Task: estimate the GAM result for Ga4PNAs2 [Pm].
Answer: energy of mixing from Ga2NAs and Ga2PAs in the Pmc21 structure 40.07 meV/atom